{"formula": "bond scission AlH(CH3)2* → Al(CH3)2* + H* on Al/Ni-terminated NiAl(110) bearing 2.4 coadsorbed dimethylaminopropoxide (dmap) per nm²", "case": "1.64 nm² cell, dmap: 1-dimethylamino-2-propoxide", "xc": "optB88-vdW//rev-vdW-DF2", "remark": "the same calculation in rev-vdW-DF2 missed its lab check on clean surfaces' barriers; the layer has a lower arrangement that the search missed; any barrier to entering the layer is left out; only an estimate, as no saddle converged; the top lies below the separated reactants or products", "energy of the activated complex relative to the reactant in the gas phase [eV]": -1.82}
{"formula": "gallium antimonide", "sg": "F-43m", "case": "under a constant hydrostatic pressure of 4 GPa, in tension along [100], other stresses relaxed, stress and strain counted from the hydrostatic state", "xc": "DFT (r2SCAN)", "separation of the gallium–antimony neighbours most extended by the load at 0% applied tensile strain [angstrom]": 2.600, "separation of the gallium–antimony neighbours most extended by the load at 1% applied tensile strain [angstrom]": 2.603, "separation of the gallium–antimony neighbours most extended by the load at 2.5% applied tensile strain [angstrom]": 2.608, "separation of the gallium–antimony neighbours most extended by the load at 5% applied tensile strain [angstrom]": 2.617, "separation of the gallium–antimony neighbours most extended by the load at 7.5% applied tensile strain [angstrom]": 2.629, "separation of the gallium–antimony neighbours most extended by the load at 10% applied tensile strain [angstrom]": 2.642}
{"formula": "alpha-alumina", "case": "Zn-N pair (Zn_Al–N_O), charge +1, spin 1/2, about C1 symmetry, nucleus: Al with 5 O at 1.86 to 1.96 Å and 1 N at 2.03 Å, 2.03 Å from the atom with the most spin", "xc": "r2SCAN on HSE06 geometries", "remark": "this charge is never the stable one; the isotropic part lacks core polarization", "²⁷Al Fermi contact coupling A_iso [MHz]": -21.2, "axial part b of the aluminum-27 hyperfine interaction (A∥ = A_iso + 2b) [MHz]": 0.56}
{"formula": "SiI3N(CH3)2(ads) → SiI2N(CH3)2(ads) + I(ads) on clean Si-terminated ZrSi2(021), axes c < a < b", "xc": "r2SCAN+rVV10//rev-vdW-DF2", "remark": "the same calculation in rev-vdW-DF2 missed its lab check", "energy barrier for the surface reaction from the adsorbed initial state [eV]": 0.11, "energy of the activated complex relative to the reactant in the gas phase [eV]": -0.88}
{"formula": "polar orthorhombic (Pca21) ZrO2 with Ce on 12.5% of the cation sites", "case": "(111) film at -2% biaxial strain, one quasi-random Zr28Ce4O64 cell, uniform polarization reversal with oxygen crossing the cation planes, through Pbcm", "xc": "DFT (PBEsol)", "remark": "the same calculation in r2SCAN+rVV10 missed its lab check; real films switch at far lower fields", "intrinsic coercive field for forward switching, from the steepest slope of the energy path [MV/cm]": 12.9, "intrinsic coercive field from max. dE/dP along the path, backward switching [MV/cm]": 12.3}
{"formula": "bixbyite Y2O3(111) with a bridging hydroxyl coverage of 3.1 OH/nm²", "case": "reaction O-H* + Si2Cl6 → O-Si(SiCl3)Cl2* + HCl (first ligand exchange; SiCl3 = trichlorosilyl), 1.94 nm² cell", "xc": "RPBE//r2SCAN+rVV10", "remark": "not checked against measurements; other bonds change too", "reaction energy from separated reactants to separated products [eV]": -0.33, "reaction energy to the adsorbed product state, referenced to the separated reactants, before desorption [eV]": -0.28, "product desorption energy [eV]": -0.04}
{"formula": "the aqueous cleavage of the Si-O bond of Si(OH)2F-OSiH3 (a cluster model of SiO2) by H3PO4", "case": "no further explicit waters, etchant at 1 mol/L, associative path", "xc": "r2SCAN-D4/SMD//B3LYP-D4", "remark": "this method missed its lab check", "ΔG(separated reactants → product complex) at 25 °C [kJ/mol]": 29.1}
{"formula": "AlN(10-10), with one F on each top Al and one H on each top N", "case": "O atom (bonded to Mo; one of 2 alike) of intact adsorbed MoO2Cl2, coverage 1.08 per nm²", "xc": "PBEsol ΔSCF on r2SCAN+rVV10 geometries", "remark": "not checked against measurements", "ΔBE(O 1s) vs. O bonded to Mo in MoO2Cl2(g) [eV]": -1.36}